| Compound | Symmetry | Functional | Elastic constant C$_{11}$ [GPa] | Elastic constant C$_{12}$ [GPa] | Elastic constant C$_{13}$ [GPa] | Elastic constant C$_{22}$ [GPa] | Elastic constant C$_{23}$ [GPa] | Elastic constant C$_{33}$ [GPa] |
|---|---|---|---|---|---|---|---|---|
| Ag1 Pd2 Se1 | Cmcm | r²SCAN | 134 | 121 | 103 | 133 | 111 | 157 |
| Ag2 Cu1 N4 O12 | P-1 | r²SCAN | 42.8 | 13.3 | 28.1 | 22.6 | 23.4 | 41.7 |
| B1 K1 Na2 O3 | Pmmn | r²SCAN | 148 | 33.4 | 9.3 | 79.6 | 36.9 | 106 |
| Bi2 Mn1 O6 Sc1 | C2/c | r²SCAN+U | 179 | 45.2 | 80.1 | 131 | 40.6 | 264 |